DFT results

At the HSE06 level, the (001) surface plane of RaAg<sub>2</sub>SiSe<sub>4</sub> in I222 (film thickness 12.5 Å) shows an E<sub>vac</sub> − E<sub>CBM</sub> of 3.34 eV.